{"formula": "cyclo[C(CHCH3)CHCHCHCH](ads) + O(ads) → cyclo[C(CHCH2)CHCHCHCH](ads) + OH(ads) on Ru(10-11)", "xc": "harmonic transition-state theory on r²SCAN+rVV10//rev-vdW-DF2", "remark": "the same calculation in rev-vdW-DF2 missed its lab check on barriers", "log10 of the forward rate constant in s⁻¹ at 200 °C, per site at unit coverages": 0.6, "log10 of the forward rate constant in s⁻¹ at 300 °C, per site at unit coverages": 2.7, "log10 of the forward rate constant in s⁻¹ at 400 °C, per site at unit coverages": 4.2, "log10 of the site-normalized backward rate constant in s⁻¹ at unit coverages, 300 °C": 3.4}
{"formula": "C2H6(ads) → C2H5(ads) + H(ads) on the Mo(110) surface", "xc": "harmonic transition-state theory on optB88-vdW//rev-vdW-DF2", "remark": "the same calculation in rev-vdW-DF2 missed its lab check on barriers", "decadic logarithm of the forward rate coefficient in s⁻¹ at 200 °C": 5.1, "decadic logarithm of the forward rate coefficient in s⁻¹ at 300 °C": 6.2, "decadic logarithm of the forward rate coefficient in s⁻¹ at 400 °C": 7.0, "log10 of the site-normalized backward rate constant in s⁻¹ at unit coverages, 300 °C": 2.1, "log10 of the reaction probability per incident gas molecule at 300 °C": -5.4}